First-principles data

the gas-phase ion-pair formation e⁻ + CoCl2(thf) → CoCl2⁻ + THF⁺ + e⁻, thf: tetrahydrofuran
functional: PBE0-D3(BJ)//ωB97X-D3(BJ)
remark: not checked against measurements
0 K thermochemical threshold energy: 7.62 eV